Q: What does HSE06 give for Mg on In's site in bixbyite In2O3 (Ia-3) (charge +1, spin 1, on the In site with 6 O at a mean 2.19 Å, about C1 symmetry) (remark: a lower, rearranged state exists)?
A: The total indium spin population is -0.05 electrons, the total magnesium spin population is -0.01 electrons and the total oxygen spin population is 2.06 electrons.

Task: estimate the DD-PBE0 on HSE06 geometries result for a vacancy on the In sublattice (V_{In}) in ZB InP (charge -1, spin 1, about C2v symmetry) (remark: a lower, rearranged state exists; the ground state is unsure).
Answer: total indium spin population 0.10 electrons and total phosphorus spin population 1.90 electrons